monoclinic LaMg$_{3}$Ir [P2$_{1}$/m, #11]
functional: r²SCAN
ρλ figure of merit along the worst transport axis: 28.9 ×10⁻¹⁶ Ω m²

Er2AlSi2 [Immm]
functional: r²SCAN
ρλ figure of merit along the worst transport axis: 25.7 ×10⁻¹⁶ Ω m²

monoclinic TiRh$_{2}$P$_{12}$ [C2/c, #15]
functional: r²SCAN
ρλ figure of merit along the worst transport axis: 91.5 ×10⁻¹⁶ Ω m²
spin polarization P of the electric current: -40 %

hexagonal LaIr$_{3}$B$_{2}$ [P6/mmm, #191]
functional: r²SCAN
ρλ figure of merit along the worst transport axis: 23.4 ×10⁻¹⁶ Ω m²

rhombohedral WPd$_{4}$ [R$\bar{3}$m, #166]
functional: r²SCAN
ρλ figure of merit along the worst transport axis: 18.8 ×10⁻¹⁶ Ω m²

monoclinic Ba$_{5}$Sn$_{2}$Bi$_{5}$ [C2/m, #12]
functional: r2SCAN+rVV10
ρλ figure of merit along the worst transport axis: 204 ×10⁻¹⁶ Ω m²

rhombohedral Zr$_{6}$RhPt [R$\bar{3}$, #148]
functional: r²SCAN
ρλ figure of merit along the worst transport axis: 13.2 ×10⁻¹⁶ Ω m²

BaTiSe3 [P63/mmc]
functional: r2SCAN+rVV10
ρλ figure of merit along the worst transport axis: 131 ×10⁻¹⁶ Ω m²

Pd3Zn2Al [P-3m1]
functional: r²SCAN
ρλ figure of merit along the worst transport axis: 8.64 ×10⁻¹⁶ Ω m²

monoclinic Mg$_{3}$Ga$_{2}$Sn$_{2}$ [C2/m, #12]
functional: r²SCAN
ρλ figure of merit along the worst transport axis: 29.4 ×10⁻¹⁶ Ω m²

monoclinic Ca$_{2}$Au$_{7}$Ga$_{2}$ [C2/m, #12]
functional: r²SCAN
ρλ figure of merit along the worst transport axis: 25.2 ×10⁻¹⁶ Ω m²

tetragonal Sc$_{2}$FeSnC [P4/mmm, #123]
functional: r²SCAN
ρλ figure of merit along the worst transport axis: 31.7 ×10⁻¹⁶ Ω m²